First-principles data

r²SCAN+rVV10 gives C9H10EuN3O9 in #2 a shear modulus of 9.9 GPa, a Young's modulus of 26.1 GPa, a Poisson ratio of 0.32, a density of 2.36 g/cm³, a hydrostatic bulk modulus of 18.8 GPa and a universal anisotropy index of 3.2.
r2SCAN gives Ag1 B1 F5 in #85 a shear modulus of 13.1 GPa, a Young's modulus of 35.1 GPa, a Poisson ratio of 0.34, a density of 4.01 g/cm³, a hydrostatic bulk modulus of 32.1 GPa and a universal anisotropy index of 11.
r2SCAN gives Ga1 Lu1 Ni1 in #62 a shear modulus of 37.1 GPa, a Young's modulus of 100 GPa, a Poisson ratio of 0.35, a density of 10 g/cm³, a hydrostatic bulk modulus of 109 GPa and a universal anisotropy index of 0.87.
r2SCAN gives Si10 Ta1 V2 W2 in #139 a shear modulus of 177 GPa, a Young's modulus of 414 GPa, a Poisson ratio of 0.17, a density of 7.76 g/cm³, a hydrostatic bulk modulus of 205 GPa and a universal anisotropy index of 0.51.
r²SCAN+rVV10 predicts that Bi1 Ca2 Cs2 Sb1 in #99 has a shear modulus of 8.7 GPa, a Young's modulus of 22.6 GPa, a Poisson ratio of 0.30, a density of 4.31 g/cm³, a hydrostatic bulk modulus of 19.0 GPa and a universal anisotropy index of 1.9.
r²SCAN+rVV10 predicts that 1T-CrS2 has a shear modulus of 30.0 GPa, a Young's modulus of 76.5 GPa, a Poisson ratio of 0.27, a density of 3.73 g/cm³, a hydrostatic bulk modulus of 51.8 GPa and a universal anisotropy index of 1.4.
r²SCAN+rVV10 predicts that Fe1 Sb2 Tm6 in #189 has a shear modulus of 41.5 GPa, a Young's modulus of 104 GPa, a Poisson ratio of 0.25, a density of 9.55 g/cm³, a hydrostatic bulk modulus of 68.2 GPa and a universal anisotropy index of 0.36.
r2SCAN predicts that Mg4RhIrSn2 in P-6m2 has a shear modulus of 46.3 GPa, a Young's modulus of 120 GPa, a Poisson ratio of 0.29, a density of 6.82 g/cm³, a hydrostatic bulk modulus of 92.1 GPa and a universal anisotropy index of 0.33.
r²SCAN+rVV10 predicts that C6H6CuIN2O in #14 has a shear modulus of 7.2 GPa, a Young's modulus of 19.2 GPa, a Poisson ratio of 0.32, a density of 2.70 g/cm³, a hydrostatic bulk modulus of 17.0 GPa and a universal anisotropy index of 0.92.
r²SCAN+rVV10 gives PO2F in P212121 a shear modulus of 18.9 GPa, a Young's modulus of 45.6 GPa, a Poisson ratio of 0.21, a density of 2.80 g/cm³, a hydrostatic bulk modulus of 20.8 GPa and a universal anisotropy index of 1.2.
r2SCAN gives Al1 B1 C1 in #187 a shear modulus of 176 GPa, a Young's modulus of 400 GPa, a Poisson ratio of 0.14, a density of 2.88 g/cm³, a hydrostatic bulk modulus of 168 GPa and a universal anisotropy index of 0.90.
r2SCAN predicts that La1 Mn1 Rh1 Si2 in #119 has a shear modulus of 75.2 GPa, a Young's modulus of 186 GPa, a Poisson ratio of 0.24, a density of 6.59 g/cm³, a hydrostatic bulk modulus of 118 GPa and a universal anisotropy index of 0.20.
r2SCAN gives As4 Cu1 Ni3 Sr2 in #115 a shear modulus of 48.6 GPa, a Young's modulus of 125 GPa, a Poisson ratio of 0.28, a density of 6.79 g/cm³, a hydrostatic bulk modulus of 95.9 GPa and a universal anisotropy index of 0.24.
r2SCAN predicts that O4 Ru1 Sb1 in #14 has a shear modulus of 103 GPa, a Young's modulus of 268 GPa, a Poisson ratio of 0.30, a density of 7.04 g/cm³, a hydrostatic bulk modulus of 225 GPa and a universal anisotropy index of 2.2.
r2SCAN gives In4 Sr3 Zn2 in #12 a shear modulus of 26.9 GPa, a Young's modulus of 65.6 GPa, a Poisson ratio of 0.22, a density of 5.50 g/cm³, a hydrostatic bulk modulus of 37.7 GPa and a universal anisotropy index of 0.55.
r2SCAN predicts that NaScS2 in R-3m has a shear modulus of 38.7 GPa, a Young's modulus of 94.7 GPa, a Poisson ratio of 0.22, a density of 2.73 g/cm³, a hydrostatic bulk modulus of 55.9 GPa and a universal anisotropy index of 0.34.
r2SCAN gives Ga1 Mg1 Pt1 Zr1 in #216 a shear modulus of 32.9 GPa, a Young's modulus of 90.9 GPa, a Poisson ratio of 0.38, a density of 8.98 g/cm³, a hydrostatic bulk modulus of 126 GPa and a universal anisotropy index of 3.1.
Experiment gives H1 O4 P1 Sn1 (P21/c) a density of 4 g/cm³. r²SCAN+rVV10 gives H1 O4 P1 Sn1 in #14 a shear modulus of 17.4 GPa, a Young's modulus of 44.5 GPa, a Poisson ratio of 0.28, a density of 4.06 g/cm³, a hydrostatic bulk modulus of 29.6 GPa and a universal anisotropy index of 1.4.
r2SCAN predicts that Mn1 Ru1 Sb1 Ti1 in #216 has a shear modulus of 118 GPa, a Young's modulus of 301 GPa, a Poisson ratio of 0.27, a density of 9.33 g/cm³, a hydrostatic bulk modulus of 218 GPa and a universal anisotropy index of 0.01.
r²SCAN+U predicts that Fe5 O8 in #12 has a shear modulus of 50.1 GPa, a Young's modulus of 135 GPa, a Poisson ratio of 0.35, a density of 4.82 g/cm³, a hydrostatic bulk modulus of 141 GPa and a universal anisotropy index of 2.5.
r2SCAN predicts that Ba2 Ir1 Pd3 Sn4 in #115 has a shear modulus of 19.1 GPa, a Young's modulus of 53.1 GPa, a Poisson ratio of 0.39, a density of 8.65 g/cm³, a hydrostatic bulk modulus of 78.1 GPa and a universal anisotropy index of 0.86.
r2SCAN predicts that Cs1 O12 P4 Y1 in #14 has a shear modulus of 39.8 GPa, a Young's modulus of 98.9 GPa, a Poisson ratio of 0.24, a density of 3.65 g/cm³, a hydrostatic bulk modulus of 61.8 GPa and a universal anisotropy index of 0.53.
In experiments on Ca1 H4 N2 (anatase type, I41/amd), the density is 1.74 g/cm³ (pycnometry). r2SCAN gives Ca1 H4 N2 in #14 a shear modulus of 14.6 GPa, a Young's modulus of 38.7 GPa, a Poisson ratio of 0.33, a density of 1.78 g/cm³, a hydrostatic bulk modulus of 36.6 GPa and a universal anisotropy index of 4.1.
r2SCAN predicts that Er3 Pr1 S6 in #11 has a shear modulus of 38.5 GPa, a Young's modulus of 99.5 GPa, a Poisson ratio of 0.29, a density of 5.95 g/cm³, a hydrostatic bulk modulus of 79.1 GPa and a universal anisotropy index of 0.22.